InGaZnO4 (amorphous, low density, 5.53 g/cm³), In atom (neighbours O at 2.12, 2.15, 2.26 and 2.28 Å; H at 1.72 Å; nearest metal Zn at 3.24 Å; 1.72 Å from the defect) at interstitial H (charge -1; as H on metal; nearest metals In at 1.7 Å, Ga at 2.9 Å, In at 2.9 Å, Ga at 3.4 Å and Ga at 3.5 Å) by DFT-r2SCAN (remark: not checked against measurements; a learned potential made the glass; usually not the lowest form at this charge; includes a lasting rearrangement of the glass; without the cell's charged background, about 0.2 eV higher per unit of positive charge; with the core hole its sign may differ) → initial-state In 1s core-level shift (CLS) from the mean In binding energy in the defect-free film -0.03 eV, initial-state ΔBE(In 1s) vs. the same atom without the defect -0.38 eV